Computed values

1. tetragonal CaCu6As2 (P4/mmm), neutral native As interstitial, supercell of 36 atoms: r²SCAN+D4 density of states within about 0.4 eV of the Fermi level 0.306 states/eV per atom
2. tetragonal TiMoCu (P4/nmm): r²SCAN density of states within about 0.4 eV of the Fermi level 0.527 states/eV per atom
3. PtPdV6Ge4 (Pm): r²SCAN density of states within about 0.4 eV of the Fermi level 0.673 states/eV per atom
4. hexagonal V4C2PS (P-6m2), neutral vanadium vacancy (site 1 of 2), supercell of 32 atoms: PBEsol density of states within about 0.4 eV of the Fermi level 0.533 states/eV per atom
5. rhombohedral Ti2Co3Sn2 (R3m), Co-site Pd (site 3 of 3), 1 of 12 replaced: r²SCAN density of states within about 0.4 eV of the Fermi level 0.490 states/eV per atom, spin polarisation near the Fermi level 32.80 %, net spin moment of the cell 5.017 μB, largest spin moment on one atom 1.334 μB
6. hexagonal La5Pb3S (P63/mcm), Pb-site Sb, 1 of 12 replaced: r²SCAN density of states within about 0.4 eV of the Fermi level 0.652 states/eV per atom
7. rhombohedral ordered Y6PbAs3.5Sb3.5 (R-3), far configuration: r²SCAN+SOC density of states within about 0.4 eV of the Fermi level 0.284 states/eV per atom
8. monoclinic V10CuAu (C2/m): r²SCAN density of states within about 0.4 eV of the Fermi level 1.018 states/eV per atom, shear modulus (Hill average) 71.60 GPa, Young's modulus (Hill average) 191.2 GPa, energy of mixing from V5Au and V5Cu in the Cmmm structure -2.169 meV/atom, Poisson's ratio (Hill average) 0.335, longitudinal speed of sound in a polycrystal 6.027 km/s